Computed values

| Crystal | Space group | Case | Functional | Remark | Result |
|---|---|---|---|---|---|
| α-cristobalite SiO2(101) surface with 4.9 single silanol groups per nm² | - | C atom (in C6H17N3Sn; bonded to 3 H and N; one of 5 alike) of the adsorbed product of the step O-Sn(NMe2)3* + H → O-Sn(NMe2)2(NMeCH2)* + H2 (earlier: Sn(NMe2)4 binds at O-H and loses NMe2 as HNMe2), 0.61 nm⁻² coverage | r2SCAN ΔSCF on r2SCAN+rVV10 geometries | its lab check passed, but had no case like this; the product may have lower forms | E_B(C 1s) (adsorbate-free surface E_vac = 0, calibrated to one experimental line) 291.46 eV |
| Mo2OsB2 | Pnnm, #58 | r2SCAN-optimized geometry with lattice parameters c < a < b | DFT-PBEsol | - | Sharvin conductance per unit area through the (111) plane 0.671 ×10¹⁵ S/m² |
| decomposition of surface-bound O2 to 2 surface-bound oxygen atoms on Rh(111) already carrying 6.0 O per nm² | - | surface cell area 1.01 nm² | r2SCAN+rVV10//rev-vdW-DF2 | not checked against measurements; the slab's lower magnetic state isn't used | reaction energy with each species adsorbed separately -2.17 eV |
| HfCp(NMe2)3 adsorbed on Si(111), with one CH3 on each top Si atom | - | intact molecule, surface coverage 0.87 nm^-2 | rev-vdW-DF2//r2SCAN+rVV10 | not checked against measurements | adsorption energy E_ads (negative = exothermic) -0.51 eV |
| amorphous HfO2 with 6.7 OH per 100 Å² of surface | - | reaction O-H* + MoO2Cl2 → O-MoO2Cl* + HCl at a full inhibitor layer of butylphosphonic acid (bound by BuPO3H2 + OH* → PC4H10O3* + H2O; 3.3 per nm²), supercell area 1.19 nm², p_gas = 10 Pa | transition-state theory on r2SCAN+rVV10 | not checked against measurements; one patch of a glass that a learned potential made; with estimated vibrations | log10 of the net rate per site in s⁻¹ at 250 °C, ignoring competing reactions -2.4; log10 of the net rate per site in s⁻¹ at 400 °C, ignoring competing reactions -2.0; log10 of the net rate per site in s⁻¹ at 550 °C, ignoring competing reactions -1.7 |
| the gas-phase reaction SiMe3Et → SiHMe3 + C2H4 | - | - | transition-state theory on r2SCAN-D4//PBE0-D3(BJ) | not checked against measurements | log10 of the high-pressure-limit rate constant in s⁻¹ at 200 °C -27.3; log10 of the high-pressure-limit rate constant in s⁻¹ at 300 °C -20.2; log10 of the high-pressure-limit rate constant in s⁻¹ at 400 °C -15.3 |
| adsorbed CH3NC(CH2)NCH2 on Si-terminated NiSi2(111) | - | - | RPBE//rev-vdW-DF2 | the same calculation in rev-vdW-DF2 missed its lab check | formation energy taking CH4(g), NH3(g) and H2(g) as reference states 6.14 eV |
| bare Mo(110) slab | - | MoO2Cl2 adsorbed on a full inhibitor layer of aniline (bound by aniline → C6H6N* + ½ H2; 2.6 per nm²), less one molecule per cell,, 1.54 nm² supercell | transition-state theory on r2SCAN+rVV10 | not checked against measurements; with estimated vibrations | Arrhenius E_des for intact molecular desorption at 400 °C 5.55 eV; log10(ν_des / s⁻¹) for desorption of the intact molecule at 400 °C 18.2; log10(k_des/s⁻¹) for molecular desorption at 250 °C -35.3; log10(k_des/s⁻¹) for molecular desorption at 400 °C -23.4; log10(k_des/s⁻¹) for molecular desorption at 550 °C -15.8 |